Computed values

zinc blende InAs, Cu in an interstitial position by r2SCAN+rVV10 => QTAIM charge of the Cu atom with the defect in the +1 charge state 0.20 e
Cu2O(100) with 5.6 bridging OH per nm² (a model of copper's native oxide), reaction O-H* + butanal → O-(butanal·H)*, 1.43 nm² cell by r2SCAN+rVV10 (remark: this method missed its lab check on barriers) => energy barrier with respect to the adsorbed state 1.45 eV, transition-state level, with the zero of energy at the separated reactants 0.71 eV
Ru(chd)(CO) adsorbed on Al-terminated RuAl(100), chd: 1,3-cyclohexadiene by RPBE//rev-vdW-DF2 (remark: the same calculation in rev-vdW-DF2 missed its lab check) => formation energy relative to Ru(s), CH₄(g), H₂O(g) and H₂(g) 7.98 eV
the aqueous cleavage of the Si-Si bond of SiH-Si at a corner of a ten-atom cage cut from silicon and capped with H, as on a (111) face (a cluster model of silicon) by F⁻, 3 further explicit waters, etchant at 1 mol/L, associative path by r2SCAN-D4/SMD//B3LYP-D4 (remark: this method missed its lab check) => ΔG‡ at 25 °C (maximum rise in G from the reactants or any prior minimum) 110.3 kJ mol⁻¹, log10 of the reaction rate per bond in 1/s from the Eyring equation at 25 °C with 1 M etchant -6.5
GeCl₂(NH₂)₂ → GeCl(NH₂)₂ + Cl (gas phase) by B2GP-PLYP-D3(BJ)//ωB97X-D3(BJ) (remark: not checked against measurements) => D_0 4.09 eV
cation-codoped polar orthorhombic ZrO₂ containing Ba (6.25% of cation sites) and W (6.25% of cation sites), stress-free, one quasi-random Zr28Ba2W2O64 cell by r2SCAN (remark: not checked against measurements; the polar phase is strongly distorted; uncertain, as one strain is very soft) => Hill average of the bulk modulus, KH 142 GPa, shear modulus (Voigt–Reuss–Hill average) 62 GPa
vacuum-separated ZrO₂ (010) slab containing 6 cation layers and constructed from the monoclinic structure (space group P21/c), with 4 H2O taken up on each face per 27 Å² cell by one-shot HSE06 on r2SCAN+rVV10 orbitals and geometries (remark: not checked against measurements; some molecules are loosely bound and turn easily; sensitive to the arrangement of H; the k-mesh can miss a band edge) => electron affinity measured from the bulk EC to the mean of the two surface vacuum levels 2.28 eV
m-HfO₂, C–H defect pair (C_O–Hᵢ), on the O site with 3 Hf neighbours at a mean 2.08 Å, net spin 0 μB at charge +3 and 1 μB at charge +2, in a metastable form at charge +2 by HSE06 (remark: it has rearranged away from the named sites; one charge is never the lowest (negative U); the host also self-traps holes; such energies were too low in their lab check) => vertical emission energy for radiative hole capture at charge state +2 3.39 eV